| formula | space group | case | method | Seebeck coefficient with 10¹⁹ electrons per cm³ at 600 K by AMSET [μV/K] | peak power factor with electrons at 600 K by AMSET [μW/(cm K²)] | peak power factor with electrons at 600 K by AMSET along the best axis [μW/(cm K²)] | ratio of the best axis's peak power factor with electrons at 600 K by AMSET to the worst axis's at that doping | peak figure of merit with electrons at 600 K for an assumed lattice |
|---|---|---|---|---|---|---|---|---|
| monoclinic NaLi2BaYCd2Sb4 | P2_1/m, no. 11 | temperature: 600, bands: hse06, carriers: electrons, doping: 19 | AMSET without the carriers' screening of phonons (r2SCAN's bands fitted to HSE06's, with spin-orbit coupling) | -371 | 14.1 | 21.0 | 8.7 | 0.58 |